Calculated properties

At the LAK level, a neutral O interstitial in Zn2SSe (space group P3m1) (36-atom cell, from the pure elements) (remark: doubtful: it includes the strain energy of another functional's geometry) shows a defect formation energy of -0.01 eV.

At the revTPSS level, the (100) surface of Pb4S2SeTe (space group C2/m) (21.1 Å film) shows an electron affinity of 4.51 eV.

At the DFT-r2SCAN level, tetragonal PbSnIn₂ (space group I-42d) (remark: doubtful: it includes the strain energy of another functional's geometry) shows an enthalpy of mixing ΔH_mix from the I-4m2 end members InSn and InPb of -5.117 meV per atom.

According to DFT-PBE, the (100) surface of IrNiGe2 (space group Pmn21) (7.2 Å film) has a theoretical bandgap of 0.00 eV.